Simulation summary

At the DFT-r2SCAN level, Fe2NiPt9 (P4/mmm) shows a field gradient Vzz (Fe) of -0.20 ×10²¹ V/m².

At the r2SCAN + spin-orbit coupling level, tetragonal V₅WMn₄ (P4/mmm, tetragonal) shows a magnetic anisotropy constant of -1.30 MJ/m³ and a magnetic anisotropy energy of -0.12 meV per magnetic atom.